Computed values

Q: What does PBE give for BaHgTe2 (space group R-3m, #166) (remark: doubtful: the gap is so narrow that the bands may be crossed or inverted)?
A: The calculated energy band gap is 0.06 eV.

Q: What does PBEsol give for 2H delafossite CuAlO2?
A: The calculated energy band gap is 1.96 eV.